Calculated properties

## stannite Cu2ZnSiTe4 (I-42m, no. 121), at 3 GPa
LAK results
calculated Eg (direct): 0.940 eV
experiment: Cu2ZnSiTe4 (tetragonal, I-42m) at ambient pressure: band gap = 1.47 eV

## ordered Cd0.5Hg0.5S (Pmc2_1, no. 26)
DFT-PBEsol results
calculated band-gap energy: 0.27 eV

## BeCN2 (I-4m2, no. 119), +2% uniaxial strain along [001]
DFT-PBEsol results
remark: without LO-TO splitting
top zone-centre optical mode: 2131 cm⁻¹

## NbRuMo4 (Cmm2, no. 35)
DFT-PBEsol results
net magnetic moment μ: 0.03 μB/atom

## Ti2CuPdAl2 (C2/m, no. 12)
DFT-PBEsol results
mean atomic volume: 14.8 Å³ per atom

## Ba2InO3F (P4/nmm, no. 129)
DFT-PBEsol results
formation enthalpy: -2.60 eV atom⁻¹

## In3GaN3Sb (Pmm2)
DFT-r2SCAN results
lowest optical-branch frequency at the BZ center (negative for an imaginary mode): 45.02 cm⁻¹

## In6NP5 (Pmm2)
DFT-r2SCAN results
remark: without LO-TO splitting
top zone-centre optical mode: 499 cm⁻¹